First-principles data

DFT (PBE) gives a free-standing 2D crystal of TiSnS$_4$ (remark: doubtful) a work function of 6.5 eV.

DFT-LDA predicts that a sheet of Ti2SSe3 (-0.75% uniaxial strain in its plane, at right angles to a shortest lattice vector) has a work function of 5.6 eV.

WC predicts that a sheet of HfPtSeSTe2 has a work function of 4.6 eV.

DFT-LDA gives a free-standing 2D crystal of Nb$_2$CS$_2$ (uniaxial strain of +1% parallel to the shortest primitive vector) a work function of 5.7 eV.

DFT-LDA predicts that a free-standing 2D crystal of VPtS$_2$Se$_2$ (keeping the VSnS$_2$Se$_2$ lattice) has a work function of 5.8 eV.

DFT (PBE) predicts that a free-standing 2D crystal of HfSnSe$_2$Te$_2$ (remark: doubtful) has a work function of 5.4 eV.

DFT (PBEsol) gives a free-standing 2D crystal of Fe$_2$SbPSe$_6$ (both in-plane lattice constants changed by +3%) (remark: doubtful) a work function of 4.6 eV.

DFT (PBE) predicts that a sheet of ZrMoSe2Te2 (remark: doubtful) has a work function of 4.6 eV.

DFT (PBEsol) gives a free-standing 2D crystal of HfSeTe a work function of 4.8 eV.

HSEsol predicts that a sheet of WPt2Te6 has a work function of 4.2 eV.

revPBE gives a free-standing 2D crystal of ReSSe (remark: doubtful) a work function of 4.1 eV.

rSCAN gives a free-standing 2D crystal of tungsten disulphide (WS$_2$) a work function of 6.0 eV.